DFT (PBEsol) gives GaAlInBP<sub>4</sub> (Pm) a mean atomic volume of 19 A^3/atom.

BLYP predicts that Sc<sub>2</sub>AuIn (P4/mmm) has a mean atomic volume of 22 A^3/atom.

HSE06+D3(BJ) predicts that ZnNS<sub>3</sub> (C2/m) (remark: doubtful) has a calculated smallest direct gap of 0.968 eV.

r2SCAN meta-GGA predicts that Si<sub>2</sub>CN<sub>4</sub> (Aea2) (+0.5% biaxial strain parallel to (001)) has a maximum first-shell bond length around silicon of 1.733 Å and a strain component in the direction normal to (001) of -0.213 %.